Q: What does PBEsol give for CaCu5-type Co<sub>5</sub>La (P6/mmm, no. 191) (-1% uniaxial strain along [1-100])?
A: The magnetic moment is 1.12 μB per atom.
As measured, unstrained Co5La (CaCu5 type, P6/mmm) has a saturation moment per atom of 1.18 μB (4.2 K).